Simulation summary

Calculations on the neptunium rhodium germanide NpRh₂Ge₂ (I4/mmm, tetragonal) with PBEsol yield an a-axis lattice constant of 4.048 Å, a c lattice constant of 10.43 Å, a density of 11.43 g/cc, a mean nearest-neighbor separation of 2.573 Å, a minimum first-shell coordination distance d_min of Rh of 2.435 Å and a longest Rh bond length in the first coordination shell of 2.435 Å.